First-principles data

We ran PBEsol ΔSCF on HSE06 geometries on a Si atom (bonded to 1 H at 1.70 Å and 4 Si at 2.33 to 2.54 Å; bonded to the added H; 6.8 Å into the Si from the interface) at interstitial H (charge -1; 8.2 Å into the Si from the interface) in a stack of Si(110)–SiO$_2$ interface (remark: atoms' shifts narrowly missed their lab check; one small model of the interface; the frozen core made Si's shifts 12% too large in test molecules) and found that its core-level Si 2p binding-energy shift (relative to the same atom without the defect) is -0.43 eV, its initial-state part of the Si 2p shift (relative to the same atom without the defect) is -0.45 eV and its final-state (screening) part of the Si 2p shift (relative to the same atom without the defect) is 0.02 eV.
We ran PBEsol ΔSCF on r2SCAN geometries on interstitial Ge in diamond cubic Si [Fd-3m] (charge 0, atom: Si with 4 Si at 2.34 to 2.48 Å and 1 Ge at 2.54 Å, bonded to the defect's own Si) (remark: such values missed their lab check; one k-point can split like atoms by about 0.3 eV; the frozen core may make Si's shifts 10 to 20% too large) and found that its core-level Si 2p binding-energy shift (relative to the perfect crystal) is 0.31 eV.
When a Si atom (bonded to 3 O at 1.62 to 1.64 Å and 1 C at 1.80 Å; bonded to the added C; 2.7 Å into the amorphous SiO2 from the interface) at interstitial C (charge -1; spin moment 1 μB; 4.5 Å into the amorphous SiO2 from the interface) in a stack of SiO$_2$/4H-SiC(11$\bar{2}$0) interface is calculated with r2SCAN ΔSCF on HSE06 geometries (remark: atoms' shifts narrowly missed their lab check; one small model of the interface; the mean of any spin-split line; the frozen core made Si's shifts 12% too large in test molecules), the core-level Si 2p binding-energy shift (relative to the same atom without the defect) is -1.74 eV.